First-principles data

transition-state theory on ωB97M-V//r²SCAN+rVV10 run on a-SiO₂ (4.1 OH/nm²), reaction O-H* + MoO2Cl2 → O-MoO2Cl* + HCl at a full inhibitor layer of 2,2,6,6-tetramethyl-3,5-heptanedione (enol) (bound by Hthd + OH* → C11H19O2* + H2O; 1.4 per nm²), lateral cell area 1.45 nm², under 10 Pa of gas (remark: not checked against measurements; one patch of a glass that a learned potential made; the reference layer relaxed to a lower form; the slab has a lower form; with estimated vibrations) finished: log10 of net reaction events per site per second at 250 °C, disregarding competing reactions = -1.7, log10 of net reaction events per site per second at 400 °C, disregarding competing reactions = -1.5, log10 of net reaction events per site per second at 550 °C, disregarding competing reactions = -1.3
transition-state theory on ωB97M-V//r²SCAN+rVV10 run on amorphous Si₃N₄ with surface densities of 4.3 NH₂ and 4.3 NH per nm², reaction N-H* + HfCp(NMe2)3 → N-Hf(C5H5)(NMe2)2* + HNMe2 (HfCp(NMe2)3 = (cyclopentadienyl)tris(dimethylamido)hafnium) at a full inhibitor layer of 1,2,4-triazole (bound by triazole + NH2* → C2H2N3* + NH3; 3.4 per nm²), lateral cell area 1.16 nm², under 10 Pa of gas (remark: not checked against measurements; an unconfirmed saddle; its edge-sharing tetrahedra may be unusually reactive; one patch of a glass that a learned potential made; the separated products may be too high; the slab has a lower form; with estimated vibrations) finished: log10 of net reaction events per site per second at 150 °C, disregarding competing reactions = -0.1, log10 of net reaction events per site per second at 250 °C, disregarding competing reactions = -0.8, log10 of net reaction events per site per second at 350 °C, disregarding competing reactions = -1.3